AuPdZr₂ in Pmc2₁ by r2SCAN -> net spin magnetic moment including spin–orbit interaction 0.28 μB per formula unit
Y₆C₂O in C2/m by r²SCAN+rVV10 -> N(EF) 0.55 per eV per atom